DFT results

Crystal & Space group & Case & Functional & Remark & net magnetic moment μ [μB per atom] \\
\hline
MnRh5Cu2 & I4/mmm, No. 139 & (100) surface plane, 9.4 Å slab & r2SCAN meta-GGA & doubtful & 0.31 \\
NbMo2Al8 & - & (100) slab, around 14 Å in thickness, indices relative to the ordered structure's axes, outermost Al exchanged for Co & HISS & - & 0.11 \\
VAlF5 & Immm & - & PBEsol+U & - & 0.43 \\
Ca2IrRhO6 & C2/m, No. 12 & - & r2SCAN meta-GGA & doubtful & 0.00 \\
Gd2CoAl4Ge2 & I4/mmm, No. 139 & (001) surface plane, 9.7 Å slab & HSE12s & - & 1.64 \\
rutile VO2 & P42/mnm & - & DFT-LDA & - & 0.32 \\
NiAgCu3 & R3m, No. 160 & - & r2SCAN meta-GGA & - & 0.08 \\
DyTiGe & - & (001) slab, t ≈ 8 Å, outermost Dy atoms replaced with Sc & DFT (PBEsol) & - & 0.05 \\